Calculated properties

With HSE06, we obtain for Ga7AlP8 [F-43m] a position of the strongest Raman peak above 50 cm⁻¹ (HSE06) of 361 cm-1, an absolute Raman efficiency of the dominant line above 50 cm⁻¹ at the HSE06 level of 364.9 10⁻⁹ per cm and steradian, a sum of HSE06 scattering efficiencies of all Raman peaks above 50 cm⁻¹ excluding longitudinal optical phonons of 624.5 10⁻⁹ per cm and steradian, an area of the dominant Raman line normalised to that of the whole spectrum, from the HSE06 hybrid functional of 58 % and a HSE06 maximum zone-center phonon frequency without the non-analytical term correction of 437 cm-1.